WC gives Sc3AlN4 (P-43m) a m_e* of 0.49 m0.
WC gives LaLuY₂O₆ (Pm) (-3% uniaxial strain along [010], other dimensions held) (remark: doubtful) a m_e* of 0.93 m0.
DFT (LDA) gives ordered Sc₀.₂₅Ga₀.₂₅Al₀.₅N (P3m1) a m_e* of 0.88 m0.
DFT-PBEsol predicts that ZrGeO₄ (Cmmm) has a m_e* of 0.37 m0.
DFT (LDA) predicts that ordered Ca₀.₅Sr₀.₅SnO₃ (P4/mmm) has a m_e* of 0.21 m0.
DFT-PBEsol predicts that Ge₂N₂O (Cmc2₁) (-1% uniaxial strain along [001]) has a m_e* of 0.32 m0.
DFT-PBEsol gives ordered Hf₀.₂₅Zr₀.₅Ti₀.₂₅O₂ (C222) (-3% uniaxial strain along [100]) a m_e* of 0.85 m0.
AM05 predicts that LuCuO₂ (R3̄m) (at 1.5 GPa) has a m_e* of 0.62 m0.